First-principles data

[DFT (r2SCAN)] orthorhombic PtIrRh [No. 63]: formation enthalpy = 0.01 eV/atom
[r2SCAN+U+rVV10] CuMg2O3 [Immm]: formation enthalpy = -2.25 eV/atom
[DFT (r2SCAN)] HfMnAs2 [P3m1]: formation enthalpy = -0.70 eV/atom
[DFT (r2SCAN)] trigonal Ta2Ti5Si2N10 [No. 164]: formation enthalpy = -1.61 eV/atom
[r2SCAN+U] monoclinic VLi2O3 [No. 12]: formation enthalpy = -2.46 eV/atom
[hybrid DFT (HSE06)] orthorhombic ZnCuGeO4 [No. 74]: formation enthalpy = -1.40 eV/atom
[DFT (r2SCAN)] tetragonal NbTi4N5 [No. 139]: formation enthalpy = -1.77 eV/atom
[DFT (r2SCAN)] orthorhombic CoFeB2 [No. 26]: formation enthalpy = -0.23 eV/atom
[DFT (r2SCAN)] monoclinic Hf9N10 [No. 10]: formation enthalpy = -1.88 eV/atom
[HSEsol] Cs17Pr18AuS36 [P3m1]: formation enthalpy = -1.99 eV/atom
[DFT (r2SCAN)] orthorhombic Zr3Ge2Sb4 [No. 25]: formation enthalpy = -0.65 eV/atom
[DFT (r2SCAN)] Cu4AgAu3 [I4/mmm]: formation enthalpy = -0.02 eV/atom
[DFT (r2SCAN)] tetragonal SnPd2La2 [No. 127]: formation enthalpy = -0.95 eV/atom
[r2SCAN+rVV10] Zn8B12O25 [Amm2]: formation enthalpy = -2.30 eV/atom
[r2SCAN+rVV10] monoclinic PtPdTe3 [No. 11]: formation enthalpy = -0.36 eV/atom
[DFT (r2SCAN)] trigonal Al2Be2Ba2O7 [No. 149]: formation enthalpy = -3.14 eV/atom